## NiCo3Al2 (P4/mmm)
DFT-HSE06 results
near-Fermi-level density of states (DOS, window half-width ≈ 0.4 eV): 0.278 states/eV per atom
spin polarisation of the electronic states near the Fermi level: -3.53 %
maximum site-projected spin moment: 1.803 μ_B

## rhombohedral Bi2Se3 (R-3m), Sc substituting for Bi, 12.5% Sc
DFT-HSE06 results
calculated largest energy gap near the Fermi level: 1.289 eV
calculated ε(lowest unoccupied) − ε(highest occupied): 1.289 eV
measured: undoped Bi2Se3 (tetradymite, R-3m): band gap 0.27 eV (298 K)

## Y3Zn (P4/mmm), neutral Y vacancy (4-fold site), 32-atom cell, Y-rich
MACE-MPA-0 (machine-learned potential) results
ΔE_f: 1.82 eV

## Bi3PS3 (P21/m)
DFT-PBEsol results
remark: doubtful: the gap is so narrow that the bands may be inverted
harmonic mean of the directional hole effective masses: 0.123 m_0

## tetragonal strontium titanium trioxide, scandium on the strontium site, 1 out of 8
DFT-PBEsol results
lattice constant a: 5.456 Å
c-axis lattice parameter: 7.777 Å
doped-site bond distance d_avg, averaged over the 12 nearest neighbours: 2.661 Å
relative change in volume per atom: -1.519 %

## Nb4AlC2As (P-6m2), (11-20) surface, 4.8 Å film
r2SCAN+D3(BJ) results
γ_surf: 2.74 J/m2

## zircon gadolinium orthovanadate (100), 3.6-Å-thick slab
HSE12s results
net magnetization: 1.17 μ_B/atom

## dimagnesium silicate (Mg2SiO4) (Cmc21), cadmium on the magnesium site (4-fold site), 1 out of 20
DFT-HSE06 results
calculated largest energy gap near the Fermi level: 6.190 eV
calculated ε(lowest unoccupied) − ε(highest occupied): 6.190 eV
measured: undoped Mg2SiO4 (forsterite, Pnma): band gap 8.8 eV

## chalcopyrite copper gallium ditelluride (I-42d), chromium on the gallium site, 1 out of 10
r2SCAN+rVV10 results
total magnetic moment per cell: 3.003 μ_B
maximum site-projected spin moment: 3.660 μ_B

## NiSiZr (Pnma), neutral silicon vacancy, 24-atom supercell, referenced to the pure elements
SevenNet-0 (machine-learned potential) results
ΔE_f: 2.74 eV

## BaCa3Al8 (P3m1)
HSEsol results
near-Fermi-level density of states (DOS, window half-width ≈ 0.4 eV): 0.412 states/eV per atom

## Ba2InGaO5 (Ima2)
DFT-PBEsol results
mean atomic volume: 15.5 Å³/atom